crystal, case, method, remark, ¹⁷O isotropic hyperfine coupling constant [MHz], ¹⁷O anisotropic HFCC A_aniso (A∥ = A_iso + 2A_aniso) [MHz], ¹⁷O NQCC [MHz], EFG asymmetry parameter η, Voronoi atomic spin population ρ [electrons], site-projected net spin of s character (PAW sphere) [electrons]
monoclinic HfO2, "In–S defect pair (In(Hf)–S(O)), charge 0, spin 1/2, on the O site with 3 Hf at a mean 2.08 Å, about C1 symmetry, nucleus: O with 2 Hf at 2.06 to 2.07 Å, 1 In at 2.34 Å and 1 S at 2.36 Å, 2.36 Å from the atom with the most spin", hybrid DFT (HSE06), this charge is never the stable one, -65.9, -59.6, -5.05, 0.41, 0.360, 0.010